Compound & Case & Functional & Remark & Shortest d(P–Ta) [angstrom] \\
\hline
P in place of one Ta atom 0.9 Å below the N-terminated ε-TaN(10-11) surface & P relaxes off the site & rev-vdW-DF2 & metastable, as a structure with a displaced host atom lies lower & 2.53 \\